Simulation summary

Sr3RhZn in #59 / r2SCAN / reflectivity at 450 nm: 56 % / reflectivity at 550 nm: 52 % / reflectivity at 633 nm: 49 % / reflectivity at 650 nm: 49 %
MgTaZn2 in #123 / r2SCAN / reflectivity at 450 nm: 56 % / reflectivity at 550 nm: 49 % / reflectivity at 633 nm: 50 % / reflectivity at 650 nm: 51 %
Zn3Al4 in #12 / r2SCAN / reflectivity at 450 nm: 89 % / reflectivity at 550 nm: 89 % / reflectivity at 633 nm: 88 % / reflectivity at 650 nm: 88 %
NiRuP in #216 / r2SCAN / reflectivity at 450 nm: 45 % / reflectivity at 550 nm: 56 % / reflectivity at 633 nm: 57 % / reflectivity at 650 nm: 59 %
Y3PdPt8 in #160 / r2SCAN / reflectivity at 450 nm: 59 % / reflectivity at 550 nm: 58 % / reflectivity at 633 nm: 58 % / reflectivity at 650 nm: 57 %
LaAu5Al2 in #71 / r2SCAN / reflectivity at 450 nm: 54 % / reflectivity at 550 nm: 65 % / reflectivity at 633 nm: 71 % / reflectivity at 650 nm: 72 %
GeIrO4 in #65 / r2SCAN / reflectivity at 450 nm: 21 % / reflectivity at 550 nm: 16 % / reflectivity at 633 nm: 11 % / reflectivity at 650 nm: 11 %
Ti4Ga3 in #176 / r2SCAN / reflectivity at 450 nm: 55 % / reflectivity at 550 nm: 53 % / reflectivity at 633 nm: 51 % / reflectivity at 650 nm: 52 %
Sr3Pd7Al2 in R-3m / r2SCAN / reflectivity at 450 nm: 50 % / reflectivity at 550 nm: 56 % / reflectivity at 633 nm: 60 % / reflectivity at 650 nm: 59 %
LaCo2Si4 in Pnma / r2SCAN / reflectivity at 450 nm: 49 % / reflectivity at 550 nm: 51 % / reflectivity at 633 nm: 52 % / reflectivity at 650 nm: 51 %
LaRuAl4Si2 in #123 / r2SCAN / reflectivity at 450 nm: 50 % / reflectivity at 550 nm: 53 % / reflectivity at 633 nm: 57 % / reflectivity at 650 nm: 56 %
Sc2Mg3Zr2 in #65 / r2SCAN / reflectivity at 450 nm: 68 % / reflectivity at 550 nm: 68 % / reflectivity at 633 nm: 69 % / reflectivity at 650 nm: 69 %
SrY2AgAu2In3 in #38 / r2SCAN / reflectivity at 450 nm: 53 % / reflectivity at 550 nm: 52 % / reflectivity at 633 nm: 62 % / reflectivity at 650 nm: 63 %
Ti2RhPt in #123 / r2SCAN / reflectivity at 450 nm: 50 % / reflectivity at 550 nm: 53 % / reflectivity at 633 nm: 58 % / reflectivity at 650 nm: 59 %
MgAgGa4 in #216 / r2SCAN / reflectivity at 450 nm: 83 % / reflectivity at 550 nm: 74 % / reflectivity at 633 nm: 85 % / reflectivity at 650 nm: 86 %
La2NiPt in #38 / r2SCAN / reflectivity at 450 nm: 47 % / reflectivity at 550 nm: 52 % / reflectivity at 633 nm: 56 % / reflectivity at 650 nm: 56 %